{"compound": "SeOCl2", "space_group": "Pca21", "method": "TASK", "electron band mass [m_0]": 2.02}